compound  case  theory  remark  result
β-Ga2O3(010), hydroxylated, terminal OH 5.8 nm⁻², bridging OH 5.8 nm⁻²  reaction O-H* + In(acac)3 → O-In(acac)2* + Hacac (first ligand exchange), 1.37 nm² slab cell  r2SCAN+rVV10  crowded by its periodic images; the saddle may be that of another motion  zero-point correction to the activation barrier (from the adsorbed state) -0.07 eV; zero-point correction to the transition-state energy (relative to the separated reactants) 0.00 eV
clean GaN(0001) with N adatoms, strained by −1.5% in its plane  reaction 2 N (adatoms) → N2(g) (desorption of a group V dimer) at two adatoms in neighbouring hollows (bare N and bare N), not counting the cost of moving one adatom there from the 2×2 pattern, 1.02 nm² cell  r2SCAN+rVV10  a structure isn't fully relaxed; its electronic state is in doubt; the path was followed in a higher electronic state  zero-point correction to the activation barrier (from an intermediate) -0.06 eV